| crystal | space group | functional | V/N [A^3/atom] |
|---|---|---|---|
| monoclinic Rb2Na2PuSe4 | C2/m | r²SCAN+rVV10 | 29.9 |
| orthorhombic Ag7Au5 | Pmm2 | r²SCAN | 17.4 |
| hexagonal Rb4Na2BiSb | P-6m2 | r²SCAN+rVV10 | 41.5 |
| CsTlSc2S4 | P-6m2 | r²SCAN | 24.5 |
| monoclinic RbRe2O2F9 | P2/c | r²SCAN+rVV10 | 14.3 |
| monoclinic Sn6PTe3Se2 | C2/m | r²SCAN+rVV10 | 28.0 |
| monoclinic Ca2ZnGe2 | C2/m | r²SCAN | 22.1 |
| Zr4Sn | Imma | r²SCAN | 22.3 |